We ran rev-vdW-DF2 on Al3TaZr5C3 (Cm) (remark: doubtful: it includes the strain energy of another functional's geometry) and found that its mixing energy relative to Zr2AlC and Ta2AlC in the R3m structure is -10.45 meV/atom.